DFT results

Compound; Space group; Functional; Result
beta-niobium subnitride; -; DFT (r2SCAN); V/N 13.5 Å^3/atom
CsTaS3; P63mc, no. 186; hybrid DFT (HSE06); "calculated minimum direct energy gap 1.06 eV; calculated band gap including spin-orbit coupling 1.06 eV"